Calculated properties

- barium ruthenium hydride (Ba2RuH6) (No. 225), holes: r2SCAN+SOC (remark: The holes are so heavy that they may hop rather than move in bands, which the calculation assumes) highest power factor over relaxation time (300 K) 11 ×10¹⁰ W/(m K² s), highest power factor over relaxation time (600 K) 18 ×10¹⁰ W/(m K² s), highest power factor over relaxation time (900 K) 18 ×10¹⁰ W/(m K² s)
- Ba2PtH6 (Cmce), holes: HSE06+SOC highest power factor over relaxation time (300 K) 87 ×10¹⁰ W/(m K² s), highest power factor over relaxation time (600 K) 120 ×10¹⁰ W/(m K² s), highest power factor over relaxation time (900 K) 140 ×10¹⁰ W/(m K² s)
- magnesium tungsten nitride (Mg3WN4) (No. 31), holes: HSE06+SOC highest power factor over relaxation time (300 K) 19 ×10¹⁰ W/(m K² s), highest power factor over relaxation time (600 K) 34 ×10¹⁰ W/(m K² s), highest power factor over relaxation time (900 K) 40 ×10¹⁰ W/(m K² s)
- barium silver gold selenide (BaAgAuSe2) (No. 67), conduction electrons: r2SCAN+SOC (remark: The undoped crystal's own electrons and holes change the coefficient by 10 μV/K or more up to 10¹⁸ per cm³ at 900 K, and the second set's often at heavier doping and lower temperature too. Those values hang on the gap, and on giving electrons and holes the same relaxation time. r2SCAN usually makes a gap too narrow. HSE06 gives these bands a gap of 1.26 eV) highest power factor over relaxation time (300 K) 15 ×10¹⁰ W/(m K² s), highest power factor over relaxation time (600 K) 47 ×10¹⁰ W/(m K² s), highest power factor over relaxation time (900 K) 76 ×10¹⁰ W/(m K² s)